DFT-r2SCAN predicts that rhombohedral Rb6PdSi2 (0001) [R-3m] has a specific surface energy of 0.14 J/m2.